Computed values

| Compound | Symmetry | Case | Method | Remark | Result |
|---|---|---|---|---|---|
| Ta2N | P-31m | Co migration by the vacancy mechanism, on Ta's site, paired with a vacancy of Ta | PBEsol on r2SCAN geometries | not checked against measurements; a lower path may be missing; activation energies built on it missed their lab check | migration energy in the (001) plane 3.18 eV; upper bound on the migration barrier for three-dimensional diffusion 3.25 eV; highest transition-state energy among the impurity hops, referenced to the ground-state impurity–vacancy complex 1.96 eV |
| C54 TiSi2 | #70 | vacancy-mediated vanadium diffusion on the Ti sublattice, path: the lowest for long-range travel along one line | r2SCAN | not checked against measurements | migration energy 4.15 eV |
| Al self-interstitial atom diffusing along the Σ5 (310) symmetric [001] tilt grain boundary in NiAl with the CsCl structure | - | - | r2SCAN | not checked against measurements | diffusion barrier along [001] 1.20 eV |
| NiSi | #62 | interstitial Ru diffusion, axes b < a < c | optB86b-vdW on r2SCAN geometries | not checked against measurements | diffusion barrier along [010] 2.83 eV; in-plane (001) migration barrier, upper bound 3.33 eV; upper bound on the migration barrier for three-dimensional diffusion 3.33 eV; formation energy of the highest transition state for Ru migration, referenced to bulk Ru 3.47 eV; relative energy of the true interstitial configuration, referenced to the most stable configuration with the atom on a host site 1.96 eV; direct interstitial hopping barrier (no intermediate substitutional configuration) 1.76 eV |